Simulation summary

| formula | space group | system | theory | result |
|---|---|---|---|---|
| TlClO3 | R3m | electrons | HSE06+SOC | max. power factor/τ (Seebeck magnitude ≥ 100 μV/K, T = 300 K) 18 ×10¹⁰ W/(m K² s) |
| CuYBaS3 | Cmcm, #63 | - | DFT (r2SCAN) | strongest infrared line wavenumber 197 cm^-1; highest infrared intensity among the vibrational modes 805 km/mol; sum of IR intensities 2227 km/mol; frequency of the highest polar LO mode 333 cm^-1 |
| WDyO4Br | P-1, #2 | - | DFT (r2SCAN) | frequency of the highest polar LO mode 1000 cm^-1 |
| Sn2O(CN2) | Pccn | holes | HSE06+SOC | S at carrier concentration 1e+18 cm⁻³ and T = 900 K 581 uV/K; S at carrier concentration 1e+19 cm⁻³ and T = 900 K 384 uV/K; S at carrier concentration 1e+20 cm⁻³ and T = 900 K 196 uV/K; S at carrier concentration 1e+21 cm⁻³ and T = 900 K 67 uV/K |
| CuLu3O6 | P-1, #2 | evaluated at temperature T = 600 K | DFT (r2SCAN) | median mean free path Λ of thermal energy carriers 37 nm; median heat-carrier speed 2.7 km/s; median heat-carrier lifetime 13 ps |
| BaAl(BO3)F2 | P63/m | at 300 K | DFT (r2SCAN) | median mean free path Λ of thermal energy carriers 12 nm; median heat-carrier speed 2.6 km/s; median heat-carrier lifetime 5.2 ps |
| BiCa3P | Pnma, #62 | evaluated at temperature T = 300 K | r2SCAN+rVV10 | cubic anharmonic force as a percentage of the harmonic force at classical thermal displacements 19; percent 4-phonon contribution to τ⁻¹ of heat-carrying phonons 10; percentage of lattice thermal conductivity from wave-like tunnelling 17 |
| Pd6MnSb | P4/mmm, #123 | - | DFT-PBEsol | ρ(300 K) 29.0 μΩ·cm |
| glaserite-type V2TmK3O8 | - | - | DFT (r2SCAN) | electronic dielectric constant 3.16; ionic contribution to the dielectric constant 10.6; refr. index 1.78; linear birefringence 0.009; reflectance in the transparent region below the gap 0.079; clamped-ion polarisability 22.4 Å³ per formula unit |
| Ca2BN2Cl | Pnma, #62 | - | DFT (r2SCAN) | formation energy per atom -1.76 eV per atom |
| Bi6Ca4O13 | Amm2, #38 | - | DFT (r2SCAN) | static dielectric constant ε0 28.9 |
| HfLiRbS3 | Cmcm, #63 | evaluated at temperature T = 600 K | DFT (r2SCAN) | median mean free path Λ of thermal energy carriers 9.1 nm; median heat-carrier speed 2.2 km/s; median heat-carrier lifetime 4.8 ps |
| La3NS3 | Pnma, #62 | - | DFT (r2SCAN) | frequency of the highest polar LO mode 513 cm^-1 |
| C10H14CdN4O4 | P-1, #2 | electrons in the conduction band | r2SCAN+SOC | S at carrier concentration 1e+18 cm⁻³ and T = 300 K -691 uV/K; S at carrier concentration 1e+19 cm⁻³ and T = 300 K -493 uV/K; S at carrier concentration 1e+20 cm⁻³ and T = 300 K -294 uV/K; S at carrier concentration 1e+21 cm⁻³ and T = 300 K -98 uV/K |
| Ti2Pr2O5S2 | I4/mmm, #139 | hole carriers | hybrid DFT (HSE06) | largest ratio of power factor to scattering time at 300 K 11 ×10¹⁰ W/(m K² s); largest ratio of power factor to scattering time at 600 K 23 ×10¹⁰ W/(m K² s); largest ratio of power factor to scattering time at 900 K 43 ×10¹⁰ W/(m K² s) |
| HgCdTe2 | Cm | electrons | HSE06+SOC | S at carrier concentration 1e+18 cm⁻³ and T = 900 K -233 uV/K; S at carrier concentration 1e+19 cm⁻³ and T = 900 K -122 uV/K |